{"formula": "ordered Ge0.75Sn0.25", "sg": "P-4m2", "case": "(100) in-plane biaxial strain of +2%, no out-of-plane cell relaxation", "xc": "PBEsol", "mean density of states in a window of roughly ±0.2 eV centred on EF [states/eV per atom]": 0.091}